Calculated properties

According to ωB97X-D3(BJ), gaseous InCl2(hmds) (name: (bis(trimethylsilyl)amido)dichloroindium) has a Hirshfeld charge q(In) of 0.63 e, a Hirshfeld (stockholder) charge of each Cl atom of -0.26 e and a ligand charge (Hirshfeld), bis(trimethylsilyl)amide of -0.11 e.